We ran r2SCAN+rVV10 shifted to the HSE06 gap on C10H11MnO3 (P21/m) and found that its refractive index at 589 nm (at 40° from a) is 1.84, its refractive index at 589 nm (along b) is 1.87 and its refractive index at 589 nm (at 34° from c) is 1.89.
When Sr2MnMoO6 (I4/m) is calculated with r2SCAN+U shifted to the HSE06 gap, the refractive index at 589 nm (across c) is 2.69 and the refractive index at 589 nm (along c) is 2.46.
We ran r2SCAN+rVV10 shifted to the HSE06 gap on Sr2TeCl2 (P-3m1) and found that its refractive index at 589 nm (across c) is 2.07 and its refractive index at 589 nm (along c) is 2.03.
We ran r2SCAN shifted to the HSE06 gap on Sr2AlO3F (P4/nmm) and found that its refractive index at 589 nm (across c) is 1.74 and its refractive index at 589 nm (along c) is 1.76.
When Rb2Pb2Ti2O7 (P-3m1) is calculated with r2SCAN shifted to the HSE06 gap, the refractive index at 589 nm (across c) is 2.01 and the refractive index at 589 nm (along c) is 1.91.
We ran r2SCAN+rVV10 shifted to the HSE06 gap on K2Cd3Ge2S8 (C2) and found that its refractive index at 589 nm (along b) is 2.23, its refractive index at 589 nm (at 28° from c) is 2.37 and its refractive index at 589 nm (at 31° from a) is 2.41.
We ran r2SCAN+rVV10 shifted to the HSE06 gap on NaAgSnCl6 (P-31c) and found that its refractive index at 589 nm (across c) is 1.95 and its refractive index at 589 nm (along c) is 1.97.
We ran r2SCAN+rVV10 shifted to the HSE06 gap on C3H3N3O2 (P21/c) and found that its refractive index at 589 nm (at 27° from c) is 1.49, its refractive index at 589 nm (at 53° from a) is 2.09 and its refractive index at 589 nm (along b) is 2.18.